Computed values

r2SCAN shifted to the HSE06 gap gives La2O5Pd2 (space group P42/m) an ordinary index n_o at 589 nm (E ⊥ c) of 2.45 and an index of refraction for c-polarized light (589 nm) of 2.74.
r2SCAN+rVV10 shifted to the HSE06 gap predicts that C10H18O4 (space group P21/c) has a refractive index at 589 nm for light polarized at 45° to a of 1.57, a refractive index at 589 nm at 39° to the c axis of 1.60 and a n_b(589 nm) of 1.61.
r2SCAN+rVV10 shifted to the HSE06 gap predicts that RbNaScCl5 (space group C2/c) has an index of refraction for c-polarized light (589 nm) of 1.68, a refractive index at 589 nm normal to the bc plane of 1.70 and a n_b(589 nm) of 1.70.
r2SCAN shifted to the HSE06 gap + spin-orbit coupling predicts that AsPbRb (space group P3m1) has an ordinary index n_o at 589 nm (E ⊥ c) of 3.71 and an index of refraction for c-polarized light (589 nm) of 2.72.
r2SCAN+U shifted to the HSE06 gap predicts that F8FeH2Na2 (space group C2/m) has a refractive index at 589 nm at 30° to the c axis of 1.49, a refractive index at 589 nm for light polarized at 55° to a of 1.63 and a n_b(589 nm) of 1.63.
r2SCAN shifted to the HSE06 gap gives Cl3H6O6Rb3Te (space group R-3c) an ordinary index n_o at 589 nm (E ⊥ c) of 1.60 and an index of refraction for c-polarized light (589 nm) of 1.58.
r2SCAN+rVV10 shifted to the HSE06 gap gives OSiSr3 (space group Imma) a refractive index n along [100] at λ = 589 nm of 3.33, a n_b(589 nm) of 3.41 and an index of refraction for c-polarized light (589 nm) of 3.40.
r2SCAN shifted to the HSE06 gap predicts that defect chalcopyrite Ga2S4Zn has an ordinary index n_o at 589 nm (E ⊥ c) of 2.43 and an index of refraction for c-polarized light (589 nm) of 2.44.
r2SCAN+rVV10 shifted to the HSE06 gap gives C16H12FNO3 (space group P-1) a refractive index at 589 nm at 20° to the c axis of 1.73, a refractive index at 589 nm in a direction 25° from the b axis of 1.78 and a refractive index at 589 nm for light polarized at 29° to a of 1.98.
r2SCAN+rVV10 shifted to the HSE06 gap predicts that BrHPt (space group Ama2) has a refractive index n along [100] at λ = 589 nm of 3.56, a n_b(589 nm) of 3.04 and an index of refraction for c-polarized light (589 nm) of 2.38.
r2SCAN+U shifted to the HSE06 gap gives O8P2V3 (space group P21/c) a refractive index at 589 nm for light polarized at 28° to a of 1.76, a refractive index at 589 nm at 27° to the c axis of 1.81 and a n_b(589 nm) of 1.82.
r2SCAN+rVV10 shifted to the HSE06 gap gives C13H18N2O (space group P21) a n_b(589 nm) of 1.64, a refractive index n along [100] at λ = 589 nm of 1.68 and a refractive index n for 589 nm light polarised normal to (001) of 1.76.
r2SCAN shifted to the HSE06 gap predicts that O2Pr2Se (space group P-3m1) has an ordinary index n_o at 589 nm (E ⊥ c) of 2.32 and an index of refraction for c-polarized light (589 nm) of 2.36.
r2SCAN+rVV10 shifted to the HSE06 gap predicts that Br2S2Th (space group C2/m) has a refractive index at 589 nm at 51° to the c axis of 2.07, a n_b(589 nm) of 2.17 and a refractive index at 589 nm for light polarized at 30° to a of 2.22.
r2SCAN+U shifted to the HSE06 gap predicts that Ba3CeO9V2 (space group C2) has a n_b(589 nm) of 2.30, a refractive index at 589 nm at 42° to the c axis of 2.34 and a refractive index at 589 nm for light polarized at 42° to a of 2.43.
r2SCAN shifted to the HSE06 gap gives K2Li2O7P2 (space group C2/c) a refractive index at 589 nm at 34° to the c axis of 1.54, a refractive index at 589 nm for light polarized at 13° to a of 1.56 and a n_b(589 nm) of 1.56.
r2SCAN+U shifted to the HSE06 gap predicts that LiMn4O8 (space group P212121) has a refractive index n along [100] at λ = 589 nm of 2.51, a n_b(589 nm) of 2.50 and an index of refraction for c-polarized light (589 nm) of 2.41.
r2SCAN shifted to the HSE06 gap predicts that AsF4Rb (space group P21) has a refractive index at 589 nm at 12° to the c axis of 1.48, a n_b(589 nm) of 1.51 and a refractive index at 589 nm for light polarized at 33° to a of 1.55.
r2SCAN+rVV10 shifted to the HSE06 gap gives Br4OsY4 (space group C2/c) a n_b(589 nm) of 3.17, a n (λ = 589 nm, E nearly ⊥ bc) of 3.37 and a refractive index at 589 nm at 5° to the c axis of 4.26.
r2SCAN shifted to the HSE06 gap + spin-orbit coupling predicts that Ge2Na4PbS6 (space group C2) has a refractive index n for 589 nm light polarised normal to (001) of 2.45, a n_b(589 nm) of 2.52 and a refractive index n along [100] at λ = 589 nm of 2.52.
r2SCAN+U+rVV10 shifted to the HSE06 gap gives Cl5HgMnRb (space group C2/c) a n (λ = 589 nm, E nearly ⊥ bc) of 1.81, a n_b(589 nm) of 1.85 and a refractive index at 589 nm at 3° to the c axis of 1.90.
r2SCAN shifted to the HSE06 gap predicts that CsBaInF6 (space group Imma) has a refractive index n along [100] at λ = 589 nm of 1.46, a n_b(589 nm) of 1.48 and an index of refraction for c-polarized light (589 nm) of 1.47.
r2SCAN+rVV10 shifted to the HSE06 gap predicts that Br8KLa2Li (space group P2/m) has a refractive index at 589 nm for light polarized at 36° to a of 1.80, a n_b(589 nm) of 1.86 and a refractive index at 589 nm at 40° to the c axis of 1.89.
r2SCAN shifted to the HSE06 gap gives Li4(O2)9 (space group P21/c) a refractive index at 589 nm for light polarized at 53° to a of 0.49, a refractive index at 589 nm at 32° to the c axis of 0.72 and a n_b(589 nm) of 0.76.
r2SCAN shifted to the HSE06 gap gives Ag2Mo3O12Se (space group P21/c) a refractive index at 589 nm normal to the bc plane of 2.27, a n_b(589 nm) of 2.32 and an index of refraction for c-polarized light (589 nm) of 2.61.
r2SCAN shifted to the HSE06 gap gives CErN2O2Y (space group P3m1) an ordinary index n_o at 589 nm (E ⊥ c) of 1.85 and an index of refraction for c-polarized light (589 nm) of 2.21.
r2SCAN+rVV10 shifted to the HSE06 gap gives C13H19NO4 (space group P21) a refractive index at 589 nm normal to the bc plane of 1.61, a n_b(589 nm) of 1.73 and an index of refraction for c-polarized light (589 nm) of 1.75.
r2SCAN+rVV10 shifted to the HSE06 gap gives Br2CeCl (space group Cmcm) a refractive index n along [100] at λ = 589 nm of 1.90, a n_b(589 nm) of 1.81 and an index of refraction for c-polarized light (589 nm) of 1.90.
r2SCAN+rVV10 shifted to the HSE06 gap predicts that C15H8N2OS (space group P21) has a n_b(589 nm) of 1.72, a n (λ = 589 nm, E nearly ⊥ bc) of 2.14 and a refractive index at 589 nm at 6° to the c axis of 2.37.
r2SCAN shifted to the HSE06 gap gives AgCaO12P3Ti (space group R3c) an ordinary index n_o at 589 nm (E ⊥ c) of 5.19 and an index of refraction for c-polarized light (589 nm) of 5.39.
r2SCAN shifted to the HSE06 gap + spin-orbit coupling predicts that Cl5LiYb2 (space group C2/c) has a refractive index at 589 nm normal to the bc plane of 1.87, a n_b(589 nm) of 1.89 and an index of refraction for c-polarized light (589 nm) of 1.90.
r2SCAN+U shifted to the HSE06 gap predicts that CoF3 (space group P4/mbm) has an ordinary index n_o at 589 nm (E ⊥ c) of 1.68 and an index of refraction for c-polarized light (589 nm) of 1.62. Measurements on CoF3 (R-3c) find a refractive index of 1.703 (at 589 nm, in the basal plane) and a refractive index of 1.726 (at 589 nm, along c).